Computed values

* non-crystalline AlN, one Ne atom, site of lowest insertion energy in one supercell, nearest atom of the unperturbed glass 2.34 Å from its center, tightest contact Ne–Al 2.41 Å, thermal motion neglected: r2SCAN+rVV10 (remark: a learned potential made the glass) highest harmonic frequency from the guest-only partial Hessian 330 cm⁻¹, 2nd highest harmonic frequency of the guest (host atoms fixed) 260 cm⁻¹, 3rd highest harmonic normal-mode frequency of the gas species with the glass network fixed 140 cm⁻¹
* an isolated pair of neutral He and Ne atoms, lowest electronic state found, head-on collision, by centre-of-mass energy: scalar-relativistic MP2 (remark: the same calculation in r2SCAN missed its lab check on noble gases' repulsion below 80 eV) minimum approach distance at an energy of 1000 eV 0.139 Å, minimum approach distance at an energy of 3000 eV 0.0653 Å
* ionizing electron–molecule collision e + Li(OAc) → OAc + Li⁺ + 2e in the gas phase: PBE0-D3(BJ)//ωB97X-D3(BJ) (remark: not checked against measurements) thermodynamic threshold energy at 0 K 10.46 eV
* fluorinated monoclinic HfO2(-111), with 18.3 F per nm², C atom (bonded to H and 2 O) of intact adsorbed HCOOH, coverage 0.76 per nm²: PBEsol ΔSCF on r2SCAN+rVV10 geometries (remark: its lab check passed, but had no case like this; the surface is metastable, as it has a lower form; a bond of the surface opens; less sure, as electrons probably drifted into a level that the hole pulls down) binding energy E<sub>b</sub> of the carbon 1s level with respect to the vacuum level of the surface without adsorbates (calibrated to one measured line) 296.22 eV
* a-Al<sub>2</sub>O<sub>3</sub> with OH coverage of 7.2 nm⁻², O atom (bonded to C, and to Al of the surface) of intact adsorbed MeCHO, coverage = 0.90/nm2: r2SCAN+rVV10 (remark: one small patch, and a learned potential made the glass; the surface is metastable, as it has a lower form; at best metastable, as a reacted form is lower) d_O-C 1.23 Å, adsorbate–surface O–Al bond length 2.00 Å, vertical position with respect to the top non-H surface atom prior to adsorption -0.1 Å
* I_Rh substitutional defect 0.5 Å beneath the Si-terminated MnP-type RhSi(011) surface, lattice parameters b < a < c, I moves off the lattice site on relaxation: rev-vdW-DF2 perpendicular height of iodine measured from the outermost atoms of the clean surface 1.53 Å, off-site displacement of I 2.39 Å, nearest I–Rh separation 2.76 Å, nearest I–Si separation 2.85 Å, Bader charge on I -0.25 e, maximum atomic displacement d<sub>max</sub> in the host 0.29 Å
* substitutional Ir on the Ta site in amorphous Ta<sub>2</sub>N, average over sites: r²SCAN (remark: not checked against measurements; a learned potential made the glass; other atoms move most in some hops; some hops don't start from their lowest state; some hops differ from the host atom's; only 2 sites gave a value; sites were chosen for an easy hop of the host's atom) vacancy-mechanism activation energy referenced to Ta self-diffusion, ΔE<sub>m</sub> − E<sub>b</sub> with E<sub>b</sub> positive for attraction -0.87 eV
* elementary step SiHF* + * → SiF* + H* on NbSi<sub>2</sub>(10-12) with Si termination: harmonic transition-state theory on r2SCAN+rVV10//rev-vdW-DF2 (remark: the same calculation in rev-vdW-DF2 missed its lab check on barriers; the surface itself rearranges) base-10 logarithm of the forward reaction rate constant in s⁻¹ at 200 °C 12.7, base-10 logarithm of the forward reaction rate constant in s⁻¹ at 300 °C 12.8, base-10 logarithm of the forward reaction rate constant in s⁻¹ at 400 °C 12.9
* gas-phase formation of WO<sub>2</sub>ClI and HCl from WO<sub>2</sub>Cl<sub>2</sub> and HI by protonolysis: PW6B95-D3(BJ)//ωB97X-D3(BJ) (remark: the same calculation in ωB97M-V missed its lab check on activation energies) Δ‡H at 298 K (singlet PES, referenced to separated reactants) 55.7 kJ mol⁻¹
* Si(100)-(2×1), with one F on each dimer atom, etch step (*O)(*Si)(*SiF)SiF + F(g) → (*Si)(*SiF)SiF2 + *O• (F• breaking the Si-O back bond, from the Si side; O inserted in one of its back bonds), 1.18 nm² cell: r2SCAN+rVV10 (remark: other bonds change too) ZPE correction to the reaction energy (separated reactants → product) 0.02 eV
* polar tetragonal (P4mm) PbTiO<sub>3</sub>(001) slab between the (001) faces of two short-circuited platinum electrodes, t<sub>FE</sub> = 17 cation layers, TiO<sub>2</sub>-terminated, film strain ε<sub>xx</sub> = ε<sub>yy</sub> = -3%, FCC Pt strained to the FE lattice, sharp interfaces, single domain: TASK on r2SCAN+rVV10 geometries (remark: the same calculation in r2SCAN+rVV10 missed its lab check; includes any change in the interface's bonding) change in electron barrier height on polarisation reversal (pointing away from the electrode minus towards it) -0.12 eV
* CHCHCHCHC adsorbate on Al-terminated γ-TiAl (110): RPBE//rev-vdW-DF2 (remark: the same calculation in rev-vdW-DF2 missed its lab check) formation energy w.r.t. CH<sub>4</sub>(g) + H<sub>2</sub>(g) 6.50 eV
* amorphous SiO<sub>2</sub> with 4.1×10¹⁴ OH/cm², reaction O-H* + MoF6 → O-MoF5* + HF at a full inhibitor layer of acetic acid (bound by AcOH + OH* → C2H3O2* + H2O; 3.4 per nm²), less one molecule per cell,, surface cell area 1.45 nm², p = 10 Pa: transition-state theory on r2SCAN+rVV10 (remark: not checked against measurements; one patch of a glass that a learned potential made; the slab has a lower form; with estimated vibrations) log10 of net reaction events per site per second at 250 °C, disregarding competing reactions -3.6, log10 of net reaction events per site per second at 400 °C, disregarding competing reactions -2.8, log10 of net reaction events per site per second at 550 °C, disregarding competing reactions -2.2
* ZrO<sub>2</sub> in the tetragonal P42/nmc structure with Ba replacing 3.12% of the cations, charge-balanced by vacancies on 1.56% of the O sites, epitaxially strained to the (111) plane of the polar phase at -1% biaxial strain, in its own lowest-energy orientation, single Zr<sub>31</sub>BaO<sub>63</sub> SQS: r²SCAN (remark: not checked against measurements) shortest lattice parameter of the pseudocubic cell 5.119 Å, intermediate edge length of the pseudocubic cell 5.125 Å, longest edge of the pseudocubic cell 5.260 Å
* bilayer of MoSSe (S-Mo-Se from the bottom) on MoSe2 midway between AbA BaB and AbA CbC stacking, atomic planes listed from the bottom, A/B/C for anions, layers strained to share one in-plane unit cell: rev-vdW-DF2 (remark: not checked against measurements; sensitive to the choice of valence shells) energy difference ΔE with respect to the AbA BaB stacking order 22.06 meV per unit cell, interlayer spacing d (between the facing atomic planes) 3.207 Å
* gas-phase reaction CoCp(CO)(NMe3) → CoCp(CO) + NMe3: a collision-limit estimate on PBE0-D3(BJ) (remark: not checked against measurements; a ground state's spin is unsure; at the collision or kT/h limit) upper limit of log10 k∞ (k∞ in s⁻¹) at 400 °C 13.1
* Ru (0001), bare, (1-ethyl-1,4-cyclohexadiene)(ethylbenzene)ruthenium adsorbed on a full inhibitor layer of butylphosphonic acid (bound by BuPO3H2 → PC4H10O3* + ½ H2; 5.7 per nm²), less one molecule per cell,, 1.57 nm² periodic slab model: r2SCAN+rVV10 (remark: the reference layer relaxed to a lower form) minimum molecule–inhibitor H–H distance 2.04 Å, precursor Ru height relative to the top of the undisturbed layer (highest heavy atom) 1.8 Å, net Bader charge of the adsorbed molecule 0.02 e
* hydroxylated (0001) slab of wurtzite ZnO (bridging OH: 5.6 nm⁻²), Hf atom (in Cl3Hf; bonded to 3 Cl, and to 2 O of the surface) of the adsorbed product of the step O-H* + HfCl4 → O-HfCl3* + HCl, coverage = 0.92/nm2: r2SCAN ΔSCF on r2SCAN+rVV10 geometries (remark: its lab check passed, but had no case like this; the slab has an unscreened polarization field; the slab's own field lowers the top's lines by roughly 0.2 eV against the substrate's; its calibration, in a metal, may not carry over; the product may have lower forms; less sure for a transition metal in a compound) binding energy E<sub>b</sub> of the hafnium 4f7/2 level with respect to the vacuum level of the surface without adsorbates (calibrated to one measured line) 19.33 eV
* amorphous InGaZnO<sub>4</sub> with a low mass density of 5.53 g cm⁻³, O atom (bonded to 1 In, 1 Ga and 1 Zn; 3.06 Å from the defect) at an O vacancy (charge +2; the missing O was bonded to 2 In and 1 Zn; nearest metals Zn at 2.8 Å, In at 2.9 Å, Zn at 3.2 Å, In at 3.3 Å and Ga at 3.6 Å): HSE06 on r2SCAN geometries (remark: such values missed their lab check; a learned potential made the glass) electric quadrupole coupling constant C_Q of the O-17 nucleus 5.36 MHz
* gas-phase oxidative addition Ir(Me-amd)(CO)2 + H2 → IrH2(Me-amd)(CO)2, Me-amd: N,N'-dimethylacetamidinate: ωB97M-V//ωB97X-D3(BJ) Eckart tunnelling factor κ at 100 °C for the highest TS 1, Eckart tunnelling factor κ at 200 °C for the highest TS 1, Eckart tunnelling factor κ at 300 °C for the highest TS 1, Eckart tunnelling factor κ at 400 °C for the highest TS 1
* gas-phase dissociation Mg(vinyl)Cl⁻ → Mg(vinyl) + Cl⁻: ωB97M-V//ωB97X-D3(BJ) (remark: not checked against measurements) dissociation energy at 0 K 1.89 eV
* oxidative reaction of CH3C(O)OOH with the Ge–Ge linkage of GeH<sub>2</sub>F–GeH<sub>3</sub> (a molecular model of germanium) in aqueous medium, explicit solvation by 3 extra waters, 1 molar etchant, oxidation in more than one elementary step: PBE0-D3(BJ)/SMD//B3LYP-D4 (remark: this method missed its lab check; the change with temperature is unreliable; ωB97M-V's barriers for Ge and SiGe are far above those from measured etch rates) log10(k<sub>Eyring</sub>/s⁻¹) per bond at 80 °C with 1 mol/L etchant -4.5
* interstitial hydrogen near the interfaces of Si<sub>3</sub>N<sub>4</sub> with the two polar faces of GaN, Si<sub>3</sub>N<sub>4</sub> side of interface 2 between N-polar GaN(000-1) and amorphous Si<sub>3</sub>N<sub>4</sub>, depth 2.5 Å, coordinated by 1 N in the +1 charge state and 1 Si in the -1 state: HSE06 (remark: one site in one model; the H stays a proton, with its electrons on the stack's own atoms; this method missed its lab check) A<sub>iso</sub>(29Si) of the atom with the highest spin population, q = 0 -1005.5 MHz
* Zr<sub>4</sub>Al<sub>3</sub> (P6/mmm, no. 191): RPBE//rev-vdW-DF2 enthalpy of formation at 298 K (harmonic approximation) -0.460 eV per atom
* amorphous In<sub>2</sub>O<sub>3</sub> (a-In<sub>2</sub>O<sub>3</sub>), O atom (neighbours In at 2.11 Å (which has 5 O), In at 2.26 Å (5 O), In at 2.26 Å (5 O), In at 2.62 Å (6 O); 2.75 Å from the defect) at an O vacancy (charge 0; the missing O was bonded to 3 In; nearest metals In at 1.5 Å, In at 2.0 Å, In at 2.3 Å, In at 3.4 Å and In at 3.6 Å): r²SCAN (remark: such values missed their lab check; a learned potential made the glass; it may ionize in a larger cell) electric quadrupole coupling constant C_Q of the O-17 nucleus -3.88 MHz, EFG tensor asymmetry 0.63
* bare W(110), Hf atom (bonded to 4 N) of intact adsorbed Hf(NMe2)4, coverage 0.88 per nm²: r2SCAN on r2SCAN+rVV10 geometries (remark: at best metastable, as a reacted form is lower) ground-state q<sub>Bader</sub>(Hf) 2.14 e, net Bader charge of the core-ionized hafnium atom, core-hole charge included 1.85 e, Bader electrons gained by the adsorbate upon core-hole creation (overestimates the charge transfer) 1.08
* Al(N(CH3)2)3 adsorbed on Al-terminated Al3Ti(110): rev-vdW-DF2 (remark: this method missed its lab check on binding energies) adsorption Gibbs free energy ΔG<sub>ads</sub>(T, p) at T = 200 °C and p = 10 Pa, harmonic approximation -1.11 eV, adsorption Gibbs free energy ΔG<sub>ads</sub>(T, p) at T = 300 °C and p = 10 Pa, harmonic approximation -0.79 eV, adsorption Gibbs free energy ΔG<sub>ads</sub>(T, p) at T = 400 °C and p = 10 Pa, harmonic approximation -0.47 eV
* gaseous SnMe2(iPr), name: isopropyldimethyltin: binary-encounter-Bethe (BEB) theory on Hartree-Fock orbitals with an ωB97M-V threshold (remark: not checked against measurements) total electron-impact ionization cross section at 8 eV 0.218 Å², total electron-impact ionization cross section at 10 eV 0.708 Å², total electron-impact ionization cross section at 12 eV 1.59 Å², total electron-impact ionization cross section at 15 eV 3.22 Å², total electron-impact ionization cross section at 20 eV 7.55 Å², total electron-impact ionization cross section at 30 eV 13.4 Å²
* gas-phase dissociative ionization e⁻ + Co(CO)2(NO)(CNMe) → Co(CO)2(NO) + CNMe⁺ + 2 e⁻, CNMe: methyl isocyanide: B2GP-PLYP-D3(BJ)//ωB97X-D3(BJ) (remark: not checked against measurements) thermodynamic threshold energy at 0 K 13.08 eV
* molybdenum (Mo) (Im-3m, no. 229), diffusion of interstitial argon: r2SCAN + harmonic transition-state theory (remark: not checked against measurements; most of the impurity would be trapped at vacancies, so a measured diffusivity would be lower) log₁₀[D(100 °C)/(m² s⁻¹)] -9.8, log₁₀[D(400 °C)/(m² s⁻¹)] -8.6, log₁₀[D(800 °C)/(m² s⁻¹)] -8.1, Arrhenius activation energy E<sub>a</sub> of diffusion at 400 °C 0.19 eV, base-10 logarithm of the Arrhenius prefactor for diffusion in m²/s at 400 °C -7.2
* monoclinic Hf<sub>0.5</sub>Zr<sub>0.5</sub>O<sub>2</sub>, space group P21/c, doped with nickel (9.38% of cation sites) and containing 4.69% compensating oxygen vacancies, 0 GPa, Zr<sub>15</sub>Hf<sub>14</sub>Ni<sub>3</sub>O<sub>61</sub> quasirandom supercell, single configuration: r2SCAN+rVV10 mean static dielectric constant at fixed strain 17.6, lowest principal low-frequency permittivity at constant strain, electronic plus ionic 15.0, intermediate principal static dielectric constant at constant strain 18.3, greatest principal value of the static relative permittivity tensor at zero strain change 19.4
* iridium (Ir) (Fm-3m, no. 225), self-supporting film (orientation (100), thickness 2.31 nm), conduction along [011] at 300 K, 12 atomic planes thick: r²SCAN (remark: not checked against measurements) ballistic conductance divided by width (G<sub>b</sub>/W) 48.2 G₀/nm, G<sub>ballistic</sub>/A 1.62 ×10¹⁵ S/m², ballistic conductance per area normalized to the bulk value 0.805, CRTA conductivity divided by the bulk value at identical τ 0.661